DFT results

[r2SCAN meta-GGA] amorphous InGaZnO4 of low density (5.24 g/cm³), O atom (bonded to 1 In, 1 Ga and 2 Zn; 3.94 Å from the defect) at interstitial H (charge -1; as H on metal; nearest metals Zn at 1.6 Å, Zn at 1.7 Å, Ga at 2.7 Å, Zn at 3.1 Å and In at 3.1 Å) (remark: not checked against measurements; a learned potential made the glass; usually not the lowest form at this charge; without the cell's charged background, about 0.2 eV higher per unit of positive charge; with the core hole its sign may differ): initial-state O 1s binding-energy shift (relative to its element's mean in the defect-free film) = -0.44 eV, initial-state O 1s binding-energy shift (relative to the same atom without the defect) = -0.17 eV